DFT results

1. InAs (F-43m) with S on 6.25% of the As sites (1.1×10²¹ cm⁻³), periodic array of neutral dopants, at the undoped r2SCAN+rVV10 lattice, no spin-orbit coupling: LAK on r2SCAN geometries (remark: not checked against measurements) shift of the valence band edge on doping (aligned at the host's cores) -0.129 eV, spectral weight kept by the valence band edge 95 %, share of the valence band edge on S 2.1 %, shift of the conduction band edge on doping (aligned at the host's cores) -0.196 eV, spectral weight kept by the conduction band edge 97 %, share of the conduction band edge on S 2.8 %